Calculations on a single Ir adatom on Al(111) under 1.5% of biaxial tension with PBEsol (remark: not checked against measurements; the adatom is metastable, as it's lower once it enters or rearranges the surface; it's partly embedded in the top layer) yield an adatom migration barrier for hopping in the most favourable direction of 0.479 eV and an exchange-mechanism migration barrier of the adatom at the surface of 0.010 eV. With RPBE, we obtain for a single Y adatom on bare NiSi(010), in the setting Pnma, whose b is the shortest axis (remark: the same calculation in r2SCAN+rVV10 missed its lab check on barriers; the adatom is metastable, as it's lower once it enters or rearranges the surface; it may sink or react before it hops; the thin slab distorts; the surface is metastable, as it has a lower form) an adatom migration barrier for hopping in the most favourable direction of 1.233 eV. Calculations on a single Sn adatom on Ta(100) with PBEsol (remark: the same calculation in r2SCAN+rVV10 missed its lab check on barriers) yield an adatom migration barrier for hopping in the most favourable direction of 1.658 eV and an exchange-mechanism migration barrier of the adatom at the surface of 2.104 eV. With PBEsol, we obtain for an isolated Rh adatom on single-layer hexagonal BN (remark: the same calculation in r2SCAN+rVV10 missed its lab check on barriers) an adatom migration barrier for hopping in the most favourable direction of 0.078 eV. With r2SCAN+rVV10, we obtain for a lone gallium adatom on monolayer WS2 (remark: this method missed its lab check on barriers) an adatom migration barrier for hopping in the most favourable direction of 0.117 eV.